P6₃mc phase of GaN with 2.08% of its gallium atoms replaced by cadmium (9.2×10²⁰ cm⁻³), periodic dopants in charge state q = 0, undoped lattice parameters from r2SCAN, w/o SOC / TASK on r2SCAN geometries (remark: not checked against measurements) / Cd character of the CBM 1.1 % / conduction band edge spin splitting (minority minus majority) 0.008 eV